Calculated properties

DFT (PBEsol) predicts that Pb₅In₇ (Pmm2, No. 25) has a lowest zone-centre optic mode frequency (negative when imaginary) of 16.91 cm-1.